- Zr-Mn-Ga compound ZrMn2Ga2 (space group I4/mmm): r2SCAN meta-GGA net magnetic moment 0.00 μB per atom
- Cu5 F1 Te2 (space group P21/c): r2SCAN+rVV10 largest atomic moment 0.65 μB, magnetisation 0.00 T, size of the spin polarisation at Fermi level 0.00 %, lead of parallel spins over the best other order -23 meV per magnetic atom
- alpha-quartz germanium oxide (0001): r2SCAN meta-GGA ionization potential 8.71 eV
- vanadium boride (V5B6) (space group Cmmm): r2SCAN+DMFT at 600 K with a fixed double counting, paramagnetic paramagnet's gap by DMFT 0.0 eV, mass enhancement by DMFT 1.16, electronic heat capacity coefficient γ by DMFT, per formula unit 10.0 mJ/(mol K²), instantaneous local moment by DMFT 1.74 μB, lasting local moment by DMFT 0.10 μB
- O3 Si1 V1 (space group R-3), double counting: following, bands: r2scan, kelvin: 600: r2SCAN+DMFT at 600 K share of one kind of magnetic ion in the states at the poorer edge of the gap by DMFT 93 %
- Hf2 Mg4 N9 Ta1 V2 (space group C2/m): r2SCAN meta-GGA formation energy -1.42 eV per atom
- Ni-Zn-Al compound NiZn2Al (space group P4/mmm): r2SCAN meta-GGA theoretical band gap 0.00 eV
- magnesium beryllium oxide (MgBeO2) (space group Pmn21): r2SCAN meta-GGA net magnetic moment 0.00 μB per atom
- Hf8MnB18 (space group R-3m), double counting: fixed, bands: r2scan, kelvin: 600: r2SCAN+DMFT at 600 K with a fixed double counting, paramagnetic paramagnet's gap by DMFT 0.0 eV, lasting local moment by DMFT 2.76 μB, instantaneous local moment by DMFT 3.16 μB
- beryllium manganese oxide (Be4MnO5) (space group Pmn21): r2SCAN+U formation energy -2.76 eV per atom
- Mn2 O8 Si3 (space group P-4): r2SCAN+U bulk modulus 54 GPa
- Ti-Ta-Fe compound TiTaFe6 (space group R-3m), (10-11) facet: r2SCAN meta-GGA surface energy 2.50 J/m²